Formula; System; Functional; Remark; Result
hydroxylated monoclinic ZrO2(-111), with 4.5 bridging OH per nm²; "HfCl4 adsorbed on a full inhibitor layer of aniline (bound by aniline + OH* → C6H6N* + H2O; 2.3 per nm²), 1.33 nm² cell"; transition-state theory on optB88-vdW//r2SCAN+rVV10; "not checked against measurements; with estimated vibrations"; "kB T² d ln k_des/dT for molecular desorption at 250 °C 1.35 eV; log10(k_des/s⁻¹) for molecular desorption at 150 °C 1.2; log10(k_des/s⁻¹) for molecular desorption at 250 °C 4.3; log10(k_des/s⁻¹) for molecular desorption at 350 °C 6.3"
methylated amorphous SiO2 as a model for SiOCH, with 2.8 Si–CH3 nm⁻² and 1.4 OH nm⁻²; "bis(acetylacetonato)dicarbonylruthenium adsorbed on a full inhibitor layer of (dimethylamino)trimethylsilane (bound by SiMe3(NMe2) + H* → SiC3H9* + C2H7N; 0.7 per nm²), 1.45 nm² of surface per supercell"; transition-state theory on ωB97M-V//r2SCAN+rVV10; "not checked against measurements; one patch of a glass that a learned potential made; the slab may have a lower form; with estimated vibrations"; "kB T² d ln k_des/dT for molecular desorption at 250 °C 0.93 eV; log10(k_des/s⁻¹) for molecular desorption at 150 °C 7.6; log10(k_des/s⁻¹) for molecular desorption at 250 °C 9.7; log10(k_des/s⁻¹) for molecular desorption at 350 °C 11.1"
W(110) (clean surface); "HfCl4 adsorbed on a full inhibitor layer of trichloro(propyl)silane (bound by Si(nPr)Cl3 → SiC3H7* + 3 Cl*; 1.3 per nm²), less one molecule per cell,, 1.48 nm² of surface per supercell"; transition-state theory on rev-vdW-DF2//r2SCAN+rVV10; "not checked against measurements; with estimated vibrations"; "kB T² d ln k_des/dT for molecular desorption at 250 °C 2.67 eV; log10(k_des/s⁻¹) for molecular desorption at 150 °C -13.5; log10(k_des/s⁻¹) for molecular desorption at 250 °C -7.4; log10(k_des/s⁻¹) for molecular desorption at 350 °C -3.3"
Ru(0001) (clean surface); "tricarbonyl(trimethylenemethane)ruthenium adsorbed on a full inhibitor layer of trimethylamine (bound by NMe3 → C3H8N* + ½ H2; 3.2 per nm²), less one molecule per cell,, 1.57 nm² of surface per supercell"; transition-state theory on optB88-vdW//r2SCAN+rVV10; "not checked against measurements; it binds more strongly between the inhibitors; with estimated vibrations"; "kB T² d ln k_des/dT for molecular desorption at 250 °C 0.78 eV; log10(k_des/s⁻¹) for molecular desorption at 150 °C 8.2; log10(k_des/s⁻¹) for molecular desorption at 250 °C 10.0; log10(k_des/s⁻¹) for molecular desorption at 350 °C 11.2"
amorphous HfO2 surface with an OH density of 6.7 nm⁻²; "H2O adsorbed on a full inhibitor layer of chlorotrimethylsilane (bound by SiMe3Cl + H* → SiC3H9* + HCl; 2.5 per nm²), 1.19 nm² of surface per supercell"; transition-state theory on rev-vdW-DF2//r2SCAN+rVV10; "r2SCAN+rVV10 missed its lab check on layers' densities and losses; one patch of a glass that a learned potential made"; "kB T² d ln k_des/dT for molecular desorption at 250 °C 0.75 eV; log10(k_des/s⁻¹) for molecular desorption at 150 °C 7.6; log10(k_des/s⁻¹) for molecular desorption at 250 °C 9.3; log10(k_des/s⁻¹) for molecular desorption at 350 °C 10.5; log10(k_des/s⁻¹) for molecular desorption at 450 °C 11.3"
bare Mo(110); tris(tert-butoxy)(hydroxy)silane adsorbed, 1.12 nm² cell; transition-state theory on optB88-vdW//r2SCAN+rVV10; "not checked against measurements; crowded by its periodic images; the adsorbed molecule has a nearly broken bond"; "kB T² d ln k_des/dT for molecular desorption at 250 °C 1.74 eV; log10(k_des/s⁻¹) for molecular desorption at 150 °C -0.2; log10(k_des/s⁻¹) for molecular desorption at 250 °C 3.8; log10(k_des/s⁻¹) for molecular desorption at 350 °C 6.4; log10(k_des/s⁻¹) for molecular desorption at 450 °C 8.3"
amorphous Al2O3 surface with an OH density of 7.2 nm⁻²; iodoethane adsorbed, 1.11 nm² of surface per supercell; transition-state theory on rev-vdW-DF2//r2SCAN+rVV10; "not checked against measurements; one patch of a glass that a learned potential made; the slab has a lower form"; "kB T² d ln k_des/dT for molecular desorption at 250 °C 0.48 eV; log10(k_des/s⁻¹) for molecular desorption at 150 °C 10.6; log10(k_des/s⁻¹) for molecular desorption at 250 °C 11.8; log10(k_des/s⁻¹) for molecular desorption at 350 °C 12.5; log10(k_des/s⁻¹) for molecular desorption at 450 °C 13.0"
amorphous Si3N4 surface with 4.3 NH2 nm⁻² and 4.3 NH nm⁻²; "tricarbonyl(cycloheptatriene)molybdenum adsorbed on a full inhibitor layer of butanal (bound by butanal → C4H8O*; 0.9 per nm²), 1.16 nm² of surface per supercell"; transition-state theory on optB88-vdW//r2SCAN+rVV10; "not checked against measurements; one patch of a glass that a learned potential made; the slab has a lower form; with estimated vibrations"; "kB T² d ln k_des/dT for molecular desorption at 250 °C 0.98 eV; log10(k_des/s⁻¹) for molecular desorption at 150 °C 6.2; log10(k_des/s⁻¹) for molecular desorption at 250 °C 8.5; log10(k_des/s⁻¹) for molecular desorption at 350 °C 10.0"